The (11-20) surface of LaIrSbO6 (P312) (7.9 Å film) was studied in r²SCAN, where its magnetization M equals 0.11 μ_B/atom.